Computed values

Q: What does r2SCAN+U give for Li2CrF6 (P21/c) (at 300 K)?
A: The intragranular κ_lat along the a axis (grain size 100 nm) is 2.6 W m⁻¹ K⁻¹, the b-axis κ_ph within one 100 nm crystallite is 2.6 W m⁻¹ K⁻¹ and the single-grain lattice thermal conductivity κ_l (c axis, 100 nm grain) is 2.2 W m⁻¹ K⁻¹.